First-principles data

| Formula | Case | Method | Remark | Result |
|---|---|---|---|---|
| porous OSG low-k dielectric (SiCOH) with Si:CH3 = 3:2 (represented by Si₂₇C₁₈O₄₅H₅₄) | reaction Si-CH3 + HCl → Si-Cl + CH4 of one molecule with one Si-CH3 bond, pre-reaction complex at one representative 1.83 Å Si–C bond, attacked Si coordinated by 3 O and 1 C, leaving C by 3 H and 1 Si at 110°, 111° and 111° to that bond | r²SCAN+rVV10 | the glass is a bond-switching model | distance from the attacked Si to the leaving C 1.83 Å; distance from the attacked Si to the molecule's Cl 6.19 Å; distance from the molecule's Cl to the transferred H 1.30 Å; distance from the leaving C to the transferred H 4.06 Å |
| a-SiCN:H with 39 at.% H (modeled as Si₃₆N₂₂C₂₈H₅₄) | reaction Si-C + H2 → Si-H + H-C of one molecule with one Si-C bond, at one 1.89 Å bond picked for a low product, with the attacked Si bonded to 1 H, 1 N and 2 C, and the leaving C to 1 H and 3 Si at angles of 90°, 110° and 146° to the bond, with the molecule beside it, before it reacts | r²SCAN+rVV10 | the glass is a bond-switching model | distance from the attacked Si to the leaving C 1.89 Å; distance from the attacked Si to the molecule's attacking H 4.25 Å; distance from the molecule's attacking H to the transferred H 0.75 Å; distance from the leaving C to the transferred H 3.56 Å |